Q: What does r2SCAN+rVV10 give for one CH4 molecule in SiO2 glass (at the saddle point of the hop through one cell's limiting aperture, a ring window of 9 Si and 9 O atoms, centered 2.59 Å from the closest atom of the undeformed glass, nearest contact H–O 2.31 Å) (remark: a learned potential made the glass)?
A: The harmonic wavenumber of the guest with the glass held still (7th highest mode) is 1330 cm-1, the harmonic wavenumber of the guest with the glass held still (8th highest mode) is 1330 cm-1, the harmonic wavenumber of the guest with the glass held still (9th highest mode) is 1330 cm-1, the harmonic wavenumber of the guest with the glass held still (10th highest mode) is 350 cm-1, the harmonic wavenumber of the guest with the glass held still (11th highest mode) is 330 cm-1 and the harmonic wavenumber of the guest with the glass held still (12th highest mode) is 300 cm-1.